Computed values

1. KCuGaF<sub>6</sub> in Pnma: r²SCAN+U K 3p orbital occupancy per atom 6.0, K 3p-band center vs. VBM (occupied states) -10.36 eV, Cu 3d orbital occupancy per atom 9.1, Cu 3d-band center vs. VBM (occupied states) -2.62 eV, Ga 4s orbital occupancy per atom 0.4, Ga 4s-band center vs. VBM (occupied states) -6.12 eV
2. SrNi<sub>2</sub>TeO<sub>6</sub> in R3: r²SCAN+U O 2p orbital occupancy per atom 5.1, O 2p-band center vs. VBM (occupied states) -2.70 eV
3. BiPdPtO<sub>6</sub> in P-31c: r²SCAN Bi 6s contribution to N(E<sub>F</sub>) in states per eV per Bi atom 0.20, Bi 6p contribution to N(E<sub>F</sub>) in states per eV per Bi atom 0.024, Pd 4d contribution to N(E<sub>F</sub>) in states per eV per Pd atom 0.17, Pt 5d contribution to N(E<sub>F</sub>) in states per eV per Pt atom 0.33, O 2p contribution to N(E<sub>F</sub>) in states per eV per O atom 0.21
4. NaFeNbSe<sub>3</sub> in P2<sub>1</sub>/m: r²SCAN stiffness coefficient c<sub>11</sub> 45.8 GPa, stiffness coefficient c<sub>12</sub> 19.2 GPa, stiffness coefficient c<sub>13</sub> 35.8 GPa, stiffness coefficient c<sub>22</sub> 110 GPa, stiffness coefficient c<sub>23</sub> 30.2 GPa, stiffness coefficient c<sub>33</sub> 89.4 GPa